DFT results

AgAlP2Se6 [C2] / r2SCAN+rVV10 / electron effective mass 0.27 m_e